Simulation summary

MACE-MPA-0 (machine-learned potential) gives a freestanding sheet of Ni2PClBr2 (-3% uniaxial strain in its plane, at right angles to a shortest lattice vector) an energy relative to the unstrained cell of 2.303 meV/atom and a uniaxial stress, positive in tension of -0.932 N/m. GGA-PBEsol gives the gallium aluminum nitride Ga5AlN6 [P3m1] (+2.4% biaxial strain in the (0001) plane) an energy relative to the unstrained cell of 16.39 meV/atom and a mean in-plane stress, positive in tension of 9.515 GPa. GGA-PBEsol gives the yttrium aluminum oxide Y3AlO6 [Cm] (-2.4% biaxial strain in the (001) plane) an energy relative to the unstrained cell of 10.72 meV/atom and a mean in-plane stress, positive in tension of -5.106 GPa. PET-MAD-S 1.6 (machine-learned potential) predicts that the tantalum niobium oxide TaNbO5 [Pmc2_1] (-1.2% biaxial strain in the (010) plane) has an energy relative to the unstrained cell of 1.350 meV/atom and a mean in-plane stress, positive in tension of -0.914 GPa. PET-OMAD-S (machine-learned potential) predicts that the zirconium aluminum carbide Zr5Al2C3 [R-3m] (+3% uniaxial strain along [11-20]) has an energy relative to the unstrained cell of 9.597 meV/atom and a uniaxial stress, positive in tension of 6.493 GPa. PET-OMAD-S (machine-learned potential) gives BiSrO2I [Cmcm] (-0.5% uniaxial strain along [100]) an energy relative to the unstrained cell of 0.140 meV/atom and a uniaxial stress, positive in tension of -0.413 GPa. GGA-PBE predicts that MoW2Si4Ge2 [C2] (-3.6% biaxial strain in the (001) plane, other dimensions held) has an energy relative to the unstrained cell of 59.12 meV/atom and a mean in-plane stress, positive in tension of -20.36 GPa. PET-OMat-S (machine-learned potential) predicts that Fe3Co5B4 [Amm2] (+3% uniaxial strain along [010], other dimensions held) has an energy relative to the unstrained cell of 8.005 meV/atom and a uniaxial stress, positive in tension of 8.817 GPa. GGA-PBE predicts that orthorhombic perovskite TiBaO3 (+0.5% biaxial strain in the (001) plane) has an energy relative to the unstrained cell of 0.512 meV/atom and a mean in-plane stress, positive in tension of 1.467 GPa. PET-OMat-S (machine-learned potential) gives the beryllium zinc telluride BeZn3Te4 [P3m1] (+1.8% shear strain between [1-100] and [0001]) an energy relative to the unstrained cell of 0.563 meV/atom and a shear stress of 0.361 GPa. GGA-PBEsol predicts that ordered Hf0.25Zr0.75O2 [P-4m2] (-0.8% uniaxial strain along [001]) has an energy relative to the unstrained cell of 0.800 meV/atom and a uniaxial stress, positive in tension of -2.547 GPa. r2SCAN+D3(BJ)-ATM+SOC gives ZrLi2TeO6 [R3] (+0.8% biaxial strain in the (0001) plane) an energy relative to the unstrained cell of 0.977 meV/atom and a mean in-plane stress, positive in tension of 1.820 GPa. optB88-vdW gives the strontium silicide SrSi2 [P4_132] (-4.5% biaxial strain in the (111) plane) an energy relative to the unstrained cell of 43.14 meV/atom and a mean in-plane stress, positive in tension of -6.863 GPa. PET-OMat-S+D3(BJ) (machine-learned potential) predicts that the cadmium zinc sulfide Cd2ZnS3 [C2] (-1% biaxial strain in the (001) plane) has an energy relative to the unstrained cell of 1.146 meV/atom and a mean in-plane stress, positive in tension of -0.792 GPa. rev-vdW-DF2 predicts that ordered W0.75Mo0.25Te2 [P-6m2] (+1.2% uniaxial strain along [11-20]) has an energy relative to the unstrained cell of 1.320 meV/atom and a uniaxial stress, positive in tension of 1.411 GPa. RPBE gives SnGeSi4O12 [C2] (-2.4% biaxial strain in the (001) plane) (remark: doubtful: it includes the strain energy of another functional's geometry) an energy relative to the unstrained cell of 7.024 meV/atom. rigid-ion Morse (force field) gives Li8GeO6 [R-3] (+1.6% biaxial strain in the (0001) plane, other dimensions held) an energy relative to the unstrained cell of 3.972 meV/atom and a mean in-plane stress, positive in tension of 4.607 GPa. PET-OMat-S (machine-learned potential) predicts that the iron magnesium sulfide FeMg3S8 [R-3] (-4.5% biaxial strain in the (11-20) plane, other dimensions held) has an energy relative to the unstrained cell of 46.10 meV/atom and a mean in-plane stress, positive in tension of -10.42 GPa. SevenNet-l3i5 (machine-learned potential) gives Si5C3Ge2 [I-4m2] (-0.8% biaxial strain in the (001) plane) (remark: doubtful: it relaxed to a cell whose proportions differ from the given one's by over 8%) an energy relative to the unstrained cell of 0.621 meV/atom and a mean in-plane stress, positive in tension of -0.866 GPa. rigid-ion Morse (force field) predicts that the scandium oxide Sc2O3 [R3m] (-1% uniaxial strain along [1-100]) has an energy relative to the unstrained cell of 0.404 meV/atom and a uniaxial stress, positive in tension of -1.035 GPa. GFN1-xTB (tight binding) gives Mo4SSe6Te [Pm] (+4.5% uniaxial strain along [010], other dimensions held) (remark: doubtful: it relaxed to a cell whose proportions differ from the given one's by over 8%) an energy relative to the unstrained cell of 14.23 meV/atom and a uniaxial stress, positive in tension of 4.817 GPa. SevenNet-l3i5 (machine-learned potential) predicts that the yttrium scandium indium nitride YScIn2N4 [I4/mmm] (+1.5% shear strain between [001] and [100]) has an energy relative to the unstrained cell of 0.803 meV/atom and a shear stress of 1.304 GPa. Buckingham (force field) gives α-PbO2-type TiO2 (+2.4% biaxial strain in the (010) plane, other dimensions held) an energy relative to the unstrained cell of 17.56 meV/atom and a mean in-plane stress, positive in tension of 11.07 GPa. SevenNet-l3i5 (machine-learned potential) predicts that the bismuth iron nickel oxide Bi2FeNiO6 [R3] (+2.25% uniaxial strain along [0001]) has an energy relative to the unstrained cell of 1.050 meV/atom and a uniaxial stress, positive in tension of 1.243 GPa. GFN1-xTB (tight binding) predicts that ordered Ge0.125Si0.875 [P-4m2] (-3% biaxial strain in the (001) plane, other dimensions held) has an energy relative to the unstrained cell of 26.12 meV/atom and a mean in-plane stress, positive in tension of -6.785 GPa. rev-vdW-DF2 gives a freestanding sheet of GeSb2Se4 (-2% biaxial strain in its plane) an energy relative to the unstrained cell of 6.639 meV/atom and a mean in-plane stress, positive in tension of -2.722 N/m. PW91 gives YScN2 [C2/m] (+1.6% uniaxial strain along [100], other dimensions held) an energy relative to the unstrained cell of 3.662 meV/atom and a uniaxial stress, positive in tension of 5.498 GPa. GGA-PBE gives CuPt-ordered InAs0.5Sb0.5 [R3m] (+2.4% shear strain between [1-100] and [11-20]) an energy relative to the unstrained cell of 1.186 meV/atom and a shear stress of 0.506 GPa. MACE-MPA-0 (machine-learned potential) predicts that Ti2SiGeN4O2 [P1] (+1% biaxial strain in the (001) plane, other dimensions held) has an energy relative to the unstrained cell of 1.730 meV/atom and a mean in-plane stress, positive in tension of 1.840 GPa. r²SCAN predicts that rock salt SrTe (+1% uniaxial strain along [111]) has an energy relative to the unstrained cell of 0.360 meV/atom and a uniaxial stress, positive in tension of 0.430 GPa. PET-OMat-S (machine-learned potential) predicts that WVN2 [P3m1] (+3.6% shear strain between [1-100] and [11-20]) has an energy relative to the unstrained cell of 2.108 meV/atom and a shear stress of 1.829 GPa. GGA-PBE gives InGa3AlSb5 [R3m] (+1% biaxial strain in the (0001) plane) an energy relative to the unstrained cell of 1.725 meV/atom and a mean in-plane stress, positive in tension of 0.927 GPa.